Computed values

amorphous Si3N4 surface with F and NH densities of 4.3 and 4.3 nm⁻², respectively, O atom (bonded to 2 Si of the surface) of adsorbed atomic O, coverage 0.86 per nm²
functional: r2SCAN ΔSCF on r2SCAN+rVV10 geometries
remark: not checked against measurements; one small patch, and a learned potential made the glass; the surface is metastable, as it has a lower form; a bond of the surface opens
ΔE_B(O 1s) relative to O bound to 2 H in H2O(g): -2.63 eV
O 1s BE shift, initial-state part (reference: O bonded to 2 H in gas-phase H2O): 0.47 eV
electronic relaxation part of the oxygen 1s XPS shift, referenced to O attached to 2 H in H2O vapour: -3.10 eV

amorphous In-Zn oxide (In:Zn = 2:1), O atom (neighbours Zn at 1.92 Å (which has 3 O), Zn at 1.98 Å (4 O), In at 2.11 Å (5 O), In at 2.57 Å (5 O); 2.47 Å from the defect) at interstitial H (charge -1; as H on metal; nearest metals In at 1.7 Å, Zn at 1.8 Å, In at 2.1 Å, In at 3.3 Å and In at 3.4 Å)
functional: HSE06 ΔSCF on r2SCAN geometries
remark: not checked against measurements; a learned potential made the glass; usually not the lowest form at this charge; without the cell's charged background, about 0.2 eV higher per unit of positive charge
O 1s core-level binding energy shift relative to the O average in the defect-free film: -0.25 eV

periclase (MgO), Na_Mg–V_O pair, charge -1, atom: O with 5 Mg at 2.01 to 2.09 Å and 1 Na at 2.24 Å, 2.2 Å from the defect
functional: PBEsol ΔSCF on r2SCAN geometries
remark: such values missed their lab check
O 1s binding energy shift with respect to the pristine bulk: -0.77 eV

amorphous InGaZn4O7 with an amorphous Al2O3 overlayer, O atom (bonded to 1 H at 0.96 Å, 1 Zn at 1.92 Å and 1 In at 2.19 Å; bonded to the added H; 5.9 Å into the amorphous InGaZn4O7 from the interface) at Sn on Zn's site with added H (charge +1; 6.2 Å into the amorphous InGaZn4O7 from the interface) in a stack
functional: PBEsol ΔSCF on HSE06 geometries
remark: atoms' shifts narrowly missed their lab check; one small model of the interface; includes a wider rearrangement of the stack
O 1s chemical shift from the average binding energy in the bulk-like region of the amorphous InGaZn4O7 in the absence of the defect: 1.55 eV
O 1s initial-state shift with respect to the average binding energy in the interior of the amorphous InGaZn4O7 without the defect: 0.66 eV
ΔBE(O 1s), final-state component, w.r.t. avg. BE inside defect-free a-InGaZn4O7: 0.89 eV